First-principles data

formula; space group; case; method; remark; result
rutile TiO2; P42/mnm; F on O's site next to F on O's site, charge 0, spin 1, about C2 symmetry, nucleus: O with 3 Ti at 1.86 to 2.03 Å, 2.03 Å from the atom with the most spin, mean of 2 alike; PBEsol on HSE06 geometries; the sign means little, as η is near 1; ¹⁷O NQCC -1.16 MHz
interstitial H near the interface of nitrided SiO2 on Si(110); -; 5.1 Å into the amorphous SiO2 from interface 2, bonded to 1 O at charge +1, bonded to 1 Si at charge -1; HSE06; "one site in one model; one charge is only metastable; its depth differs with its charge; this method missed its lab check; includes rebonding"; ΔQ (0/-1) 6.7 amu^½ Å